Simulation summary

Within the study of doping limits (r2SCAN, against HSE06's band edges), Ca3P2 in #12 is found to have a p-type doping limit above the valence-band top of 0.76 eV and a n-type doping limit below the conduction-band bottom of -0.30 eV.